First-principles data

N_C (next to 3 Hf and 3 W) in HfWNbC3 (space group P3m1) (16.7% N) was studied in HSE06, where its density of states within about 0.4 eV of the Fermi level equals 0.251 states/eV per atom.